DFT results

formula	space group	system	functional	minimum optical phonon frequency ω$_{min}$ at the Γ point (imaginary modes negative) [cm-1]
NaAgS	Pnma	-	DFT (PBE)	26.88
BaPd2PAs	P4mm	-	DFT (PBE)	83.33
Ge$_{5}$Si	Imm2	+0.75% biaxial strain parallel to (001)	r2SCAN meta-GGA	86.27
La$_{2}$PbSnO$_{6}$	P4/mmm	-	MACE-MPA-0 (machine-learned potential)	-243.8
NaCu$_{3}$HfSe$_{4}$	P$\bar{4}$3m	-	MACE-MPA-0 (machine-learned potential)	58.65
FePdCo2	P4/mmm	-	EAM (force field)	157.5
L10 NiZn	-	+3% biaxial strain parallel to (001), zero out-of-plane strain	DFT (PBE)	187.5
ordered GaTe$_{0.25}$Se$_{0.25}$S$_{0.5}$	P3m1	-1.6% biaxial strain parallel to (0001)	PBE+D3(BJ)	20.98